DFT results

compound, space group, case, theory, remark, result
monoclinic HfO2, -, "point defect Fe_Hf, net spin 5 μB at charge -1 and 4 μB at charge -2", HISS, such values missed their lab check, vertical emission energy for radiative capture of an electron by the defect in charge state -1 1.69 eV; Franck-Condon photoionization energy for electron release from charge -2 3.78 eV
diamond cubic Si, "Fd-3m, no. 227", "point defect Re_Si, net spin 2 μB at charge +1 and 1 μB at charge 0", HSE06, such energies were too low in their lab check, "vertical emission energy for radiative capture of an electron by the defect in charge state +1 1.05 eV; vertical excitation energy from the VBM to the defect level, initial charge state +1 0.09 eV"